Simulation summary

| compound | symmetry | case | theory | remark | result |
|---|---|---|---|---|---|
| Ga2 P2 Sr1 | P6<sub>3</sub>/mmc | at 600 kelvin | DFT-r2SCAN | - | phonon thermal conductivity along the a axis 5.5 W m⁻¹ K⁻¹; b-axis lattice thermal conductivity 5.5 W m⁻¹ K⁻¹; c-axis lattice thermal conductivity 3.6 W m⁻¹ K⁻¹ |
| Ba2 Fe2 O13 Ti4 | C2/m | at 600 kelvin | r²SCAN+U | - | κ<sub>ph</sub> 2.4 W m⁻¹ K⁻¹; lattice thermal conductivity κ<sub>pure</sub> of isotopically pure material 2.4 W m⁻¹ K⁻¹; κ<sub>lat</sub> (grain size 100 nm) 2.1 W m⁻¹ K⁻¹; lattice thermal diffusivity (D<sub>lat</sub>) 0.79 mm²/s; isochoric heat capacity Cv 3.01 MJ/(m³ K); heat-capacity-weighted mean anharmonic linewidth relative to frequency (%) 6.5 |
| P1 S4 Y1 | P-1 | at 600 kelvin | r²SCAN+rVV10 | - | phonon thermal conductivity along the a axis 1.7 W m⁻¹ K⁻¹; b-axis lattice thermal conductivity 1.3 W m⁻¹ K⁻¹; c-axis lattice thermal conductivity 0.47 W m⁻¹ K⁻¹ |
| Cr1 Mg1 Se2 | P4/mmm | at 600 kelvin | DFT-r2SCAN | metallic, and in good metals electrons carry most of the heat; the lattice part leaves out scattering by electrons, so may be too high | κ<sub>ph</sub> 3.2 W m⁻¹ K⁻¹; lattice thermal conductivity κ<sub>pure</sub> of isotopically pure material 3.3 W m⁻¹ K⁻¹; κ<sub>lat</sub> (grain size 100 nm) 2.3 W m⁻¹ K⁻¹; lattice thermal diffusivity (D<sub>lat</sub>) 1.6 mm²/s; isochoric heat capacity Cv 2.08 MJ/(m³ K); heat-capacity-weighted mean anharmonic linewidth relative to frequency (%) 6.5 |